Computed values

With PET-OMat-S (machine-learned potential), we obtain for the silver indium tin antimonide Ag$_{4}$InSn$_{2}$Sb (No. 139) a lowest zone-centre optic mode frequency (negative when imaginary) of -59.52 cm⁻¹. With DFT-r2SCAN, we obtain for CsRb3Gd4O8 (R-3m) a lowest zone-centre optic mode frequency (negative when imaginary) of 59.17 cm⁻¹. Calculations on AgCo5Al6 (Cmmm) with DFT-PBEsol yield a lowest zone-centre optic mode frequency (negative when imaginary) of 118.2 cm⁻¹. Calculations on the hafnium molybdenum silicide HfMoSi (No. 189) with PET-OMat-S (machine-learned potential) yield a lowest zone-centre optic mode frequency (negative when imaginary) of 90.83 cm⁻¹. With MACE-MPA-0 (machine-learned potential), we obtain for intermetallic MnPt$_{2}$ (No. 62) a lowest zone-centre optic mode frequency (negative when imaginary) of 57.52 cm⁻¹. With DFT-PBEsol, we obtain for the lead strontium scandium oxide PbSrSc$_{4}$O$_{8}$ (No. 162) a lowest zone-centre optic mode frequency (negative when imaginary) of -109.8 cm⁻¹. With DFT-r2SCAN, we obtain for intermetallic Cd$_{9}$Li (No. 47) a lowest zone-centre optic mode frequency (negative when imaginary) of 26.38 cm⁻¹. With DFT-PBEsol, we obtain for CaGeBr6 (Fm-3m) a lowest zone-centre optic mode frequency (negative when imaginary) of -46.64 cm⁻¹.